Simulation summary

* Ce1 Na1 O6 Ti2 (Pmn2_1): r2SCAN+U shifted to the HSE06 gap refractive index at long wavelengths 2.29, electronic permittivity 5.24, refractive index at 589 nm 2.53, birefringence at long wavelengths 0.006, birefringence at 589 nm 0.073, onset of direct absorption at 1 per μm 1.97 eV